Simulation summary

Calculations on In<sub>3</sub>Ga<sub>3</sub>P<sub>4</sub>Sb<sub>2</sub> (space group Cm, no. 8) with PET-MAD-S 1.6+D3(BJ) (machine-learned potential) yield a Hill shear modulus of 33.14 GPa, a VRH-averaged elastic modulus E of 84.66 GPa, a Poisson's ratio (Voigt–Reuss–Hill average) of 0.277, an empirical Vickers hardness estimate of 5.004 GPa, a polycrystalline longitudinal sound velocity of 4.616 km s⁻¹ and a polycrystalline transverse sound velocity of 2.562 km s⁻¹.

Calculations on B3 magnesium sulphide with GGA-PBEsol yield a Hill shear modulus of 18.25 GPa, a VRH-averaged elastic modulus E of 49.60 GPa, an elastic constant C<sub>11</sub> of 71.29 GPa, an elastic constant C<sub>12</sub> of 52.04 GPa and an elastic constant C<sub>44</sub> of 27.97 GPa.

Calculations on Hf5B4N (space group R-3m) with MACE-MPA-0 (machine-learned potential) yield a Hill shear modulus of 97.37 GPa, a VRH-averaged elastic modulus E of 247.4 GPa, an elastic constant C<sub>11</sub> of 280.7 GPa, an elastic constant C<sub>12</sub> of 105.2 GPa, an elastic constant C<sub>13</sub> of 136.1 GPa and an elastic constant C<sub>33</sub> of 308.3 GPa.

With PET-MAD-S 1.6+D3(BJ) (machine-learned potential), we obtain for ScInN2 (space group I41/amd) a Hill shear modulus of 123.7 GPa, a VRH-averaged elastic modulus E of 307.8 GPa, an E − E(R-3m) of 22.66 meV atom⁻¹, a Poisson's ratio (Voigt–Reuss–Hill average) of 0.244, a polycrystalline longitudinal sound velocity of 7.438 km s⁻¹ and a polycrystalline transverse sound velocity of 4.329 km s⁻¹.